Calculated properties

DFT (PBEsol) run on hydroxylated α-cristobalite SiO2(101) (single silanols, 4.9 OH/nm²), band of the antisymmetric C-H stretch of CH3 bonded to Si (6 modes per cell) at the reacting site before the step O-SiMe3* + BCl3 → O-BCl2* + SiMe3Cl (earlier: SiMe3(NMe2) binds at O-H and loses NMe2 as HNMe2), 1.6 nm² cell (remark: not checked against measurements) finished: infrared intensity I_⊥ (per cell, field perpendicular to the surface plane) = 7.8 km/mol